Simulation summary

Experimentally, TaS2 (hexagonal) has a formation enthalpy of -354 kJ/mol (298 K).
Q: What does r2SCAN+rVV10 give for commensurate CDW 1T-TaS2 in P-3?
A: The formation energy per atom is -1.20 eV/atom.

Task: estimate the r2SCAN+D4 result for H2 O3 Si2 in C2.
Answer: calculated direct gap Eg^dir 7.39 eV

Q: What does DFT (r2SCAN) give for Pd5 Sb3(0 1 1) surface in C2/c?
A: The WF is 4.69 eV.

Q: What does r2SCAN, against HSE06's band edges give for a Cu substitutional on Zn in Ga1 P1 S1 Zn1 in Pmn2_1?
A: The Cu acceptor transition level relative to the VBM is 0.73 eV and the deepest defect level measured from the nearest band edge is 0.73 eV.

Task: estimate the hybrid DFT (HSE06) result for Bi2 Nd2 O12 Ti3 in Aea2 (remark: or more, without spin-orbit coupling).
Answer: HSE06 conduction-band effective mass in the heavy-mass direction 50 m_e

Task: estimate the DFT (r2SCAN) result for Al4 Co1 Fe3(0 0 1) surface in P4/mmm.
Answer: specific surface energy 2.54 J/m2

Q: What does hybrid DFT (HSE06) give for Ag1 F6 Ge1 Na1 in P321?
A: The volume per atom is 14.9 A^3/atom.

Task: estimate the DFT (r2SCAN) result for Pd6 Ta1 Zr1 in P6_3/mmc.
Answer: magnetization M 0.00 Bohr magnetons per atom

Q: What does DFT (r2SCAN) give for Ba1 Hf1 O6 Sn1 Sr1 in F-43m?
A: The formation energy per atom is -3.07 eV/atom.

Q: What does r2SCAN+rVV10 give for Cu3 I1 Sn4 in C2/m?
A: The volume per atom is 22.5 A^3/atom.

Task: estimate the DFT (r2SCAN) result for B8 Ba1 S16 Sr3 in P222.
Answer: magnetization M 0.00 Bohr magnetons per atom

Q: What does DFT (r2SCAN) give for Na2Ba4(O2)5 in C2/m?
A: The formation energy per atom is -1.85 eV/atom.

Q: What does DFT (r2SCAN) give for Mg6 O8 Ti1 in Fm-3m?
A: The bulk modulus is 148 GPa.

Task: estimate the DFT (r2SCAN) result for Fe2 Ni2 S1 in I4/m.
Answer: average surface energy of the equilibrium crystal shape 0.93 J/m2, Wulff area fraction of the main facet family 55 %, flatness of the Wulff construction 1, equilibrium crystal shape (ECS) elongation 1.19, equilibrium crystal shape (ECS) sphericity Ψ 0.89 and formation energy ΔEf for a 5 nm crystallite 0.010 eV/atom

Q: What does DFT (r2SCAN) give for pyrochlore Nd2Zr2O7(2 1 1) surface?
A: The specific surface energy is 1.80 J/m2.

Task: estimate the DFT (r2SCAN) result for Ba1 La1 Li1 O6 W1 in R3.
Answer: formation energy per atom -2.97 eV/atom

In experiments on SiC (6H, P63mc), the electron affinity is 3.8 eV. In experiments on SiC (cubic, F-43m), the ionisation energy is 7 eV (photoemission threshold).
Task: estimate the r2SCAN+rVV10 result for the (11-20) surface plane of moissanite-6H (SiC).
Answer: electron affinity (semilocal DFT) 3.80 eV and ionisation energy I at the semilocal level 6.15 eV

Task: estimate the an independent-particle absorption spectrum with spin-orbit coupling (r2SCAN, with HSE06's shift) result for Cs4 Ni2 S1 Te5 in P1 (gap: HSE06, wavelength: 589, thickness: 500).
Answer: calculated optical absorption edge minus bandgap (with SOC) 0.02 eV, refractive index n at 589 nm (with SOC) 3.25 and optical birefringence at λ = 589 nm with spin-orbit interaction 2.132

Task: estimate the DFT (r2SCAN) result for K3ScF6 in Ia-3.
Answer: calculated direct gap Eg^dir 6.80 eV

Task: estimate the DFT (r2SCAN) result for Ba2 O6 Po1 Ti1 in Fm-3m.
Answer: formation energy per atom -2.67 eV/atom

Q: What does DFT (r2SCAN) give for Bi7 I1 La8 O32 in P1?
A: The magnetization M is 0.00 Bohr magnetons per atom.

Q: What does r2SCAN+rVV10 give for Rb3Ni3In5 in P-6m2?
A: The G-modulus is 8 GPa and the modulus of elasticity in tension is 20 GPa.

Q: What does G₀W₀@r2SCAN give for LiZn2InSeS3 in Pmn21?
A: The one-shot GW band gap is 3.43 eV.

Task: estimate the hybrid DFT (HSE06) result for Cu1 Li13 N14 Zr7 in P3.
Answer: calculated band gap 2.60 eV

Task: estimate the r2SCAN+rVV10 result for F2 Pb2 Te1 in I4/mmm.
Answer: calculated band gap 0.59 eV

Q: What does DD-r2SCANH with spin-orbit coupling give for Al2BiAs in I-42d?
A: The offset of the lowest direct gap above the band gap computed with DD-r²SCANH is 0.00 eV.

Q: What does DFT (r2SCAN) give for Al5 P3 Te3(0 1 0) surface in Cc?
A: The specific surface energy is 0.61 J/m2.

Q: What does DFT (r2SCAN) give for Pt1 Sr1 Zn1 in Pnma?
A: The calculated band gap is 0.00 eV.

Q: What does hybrid DFT (HSE06) give for TbEr3Br6 in P2/m (remark: 4f levels left out)?
A: The calculated direct gap Eg^dir is 1.31 eV.

Q: What does r2SCANh give for Hg1 Pt35 S36 in Pmmm?
A: The calculated energy gap including spin-orbit interaction is 1.30 eV, the density is 10.06 g/cm^3 and the signed distance to the hull of all other phases (positive above) is 10 meV/atom.

Task: estimate the DFT (r2SCAN) result for C4 Nb1 Ta1 Ti2 in P6_3mc.
Answer: G-modulus 193 GPa and modulus of elasticity in tension 473 GPa

Task: estimate the DFT (r2SCAN) result for CrVO4-type TiSiO4.
Answer: volume per atom 10.9 A^3/atom